Calculations on the etch step *RuO2F + *F → RuO2F2(g) (the Ru is an adatom, and takes F from the terrace) on Ru(0001) with 1.0 F per nm² on its terrace (1.01 nm² cell) with RPBE//r2SCAN+rVV10 (remark: not checked against measurements) yield a reaction energy (to the separated products) of 3.24 eV.
With RPBE//rev-vdW-DF2, we obtain for cyclo[CCHCH(O)CHCHCH]* + O* → cyclo[CCCH(O)CHCHCH]* + OH* on Mo(110) (remark: not checked against measurements) a reaction energy (each species adsorbed separately) of 1.07 eV.